Calculated properties

gas-phase DEA pathway of AsO2(OH) with AsO2⁻ as the ionic fragment and OH as the neutral fragment; ωB97M-V//ωB97X-D3(BJ) (remark: not checked against measurements); thermochemical threshold energy at 0 K: -0.42 eV
gas-phase reaction Ga(NH2)2(NMe2) → Ga(NH2)2 + NMe2; PBE0-D3(BJ) (remark: not checked against measurements); bond dissociation enthalpy at 298 K: 300.1 kJ/mol; reaction entropy at 298 K and 1 bar: 180 J/(mol K)
TiN(001)/HfO2(010)/TiN(001) heterostructure with HfO2 in the monoclinic phase, Ti atom (bonded to 5 N at 1.97 to 2.15 Å; in the electrode's outer plane) in a stack; r2SCAN ΔSCF (remark: atoms' shifts narrowly missed their lab check; one small model of the interface; the stack has a lower, rebuilt form); core-level Ti 2p3/2 binding energy (from the Fermi level, calibrated to one measured line): 455.07 eV; core-level Ti 2p binding-energy shift (relative to the mean line inside the electrode): -0.02 eV
PZT 50/50 (Pb2ZrTiO6) (R3m, No. 160), substitutional arsenic impurity at the titanium site; r2SCAN with HSE06 band edges (remark: the host's gap is unsure; this method missed its lab check); transition level above valence band (+1/-1): 2.60 eV; transition level below conduction band (+1/-1): 1.27 eV
amorphous phase of In-Ga-Zn-O with 1:3:6 cation stoichiometry, In atom (bonded to 5 O; 3.66 Å from the defect) at an O vacancy (charge 0; the missing O was bonded to 1 Ga and 2 Zn; nearest metals Zn at 1.6 Å, Ga at 1.6 Å, Zn at 2.2 Å, Zn at 2.6 Å and Ga at 3.3 Å); r²SCAN (remark: not checked against measurements; a learned potential made the glass; with the core hole its sign may differ); initial-state In 1s binding-energy shift (relative to its element's mean in the defect-free film): 0.13 eV; initial-state In 1s binding-energy shift (relative to the same atom without the defect): -0.09 eV
gas-phase reaction AuMe(thf) → AuMe + THF, thf: tetrahydrofuran; ωB97M-V//PBE0-D3(BJ) (remark: this method missed its lab check); bond dissociation enthalpy at 298 K: 86.5 kJ/mol; Gibbs energy of reaction at 298 K and 1 bar: 43 kJ/mol; Gibbs energy of reaction at 500 K and 1 bar: 12 kJ/mol; Gibbs energy of reaction at 700 K and 1 bar: -19 kJ/mol
180° domain wall of (010) orientation in ZrO2 in its polar orthorhombic Pca2_1 structure, with the tetragonal pattern reversed and the polar layers in register, which is locally Pbca, strained across the polar axis by 0% along a and -3% along b; PBEsol (remark: not checked against measurements); wall energy: -54.1 mJ/m²; barrier for the whole wall to move one step (with oxygen crossing the cation plane): 135.8 mJ/m²; change in polarization across the wall (with oxygen crossing the cation plane): 127.3 μC/cm²
C2H4/α-cristobalite SiO2(101), single-silanol density 4.9 nm⁻², undissociated, 0.61 molecules/nm²; RPBE-D3//r2SCAN+rVV10 (remark: the same calculation in r2SCAN+rVV10 missed its lab check); adsorption energy (negative if bound): -0.33 eV